Calculated properties

Formula & Symmetry & Functional & Bulk modulus [GPa] \\
\hline
monoclinic In3MgBa2 & Cm & r2SCAN+rVV10 & 33 \\
trigonal Sn3AuSe2 & P-3m1 & r2SCAN+rVV10 & 65 \\
tetragonal IrZnSr2O6 & I4/m & r2SCAN & 150 \\
rhombohedral Zr6CI12 & R-3 & r2SCAN & 12 \\